Simulation summary

compound; space group; functional; valence spin splitting [meV]; valence spin splitting coefficient α [eV Å]; conduction spin splitting [meV]; conduction spin splitting coefficient α [eV Å]
Fr2HfTe3O12; R-3m; r2SCAN+SOC; 0.00; 0.00; 0.00; 0.00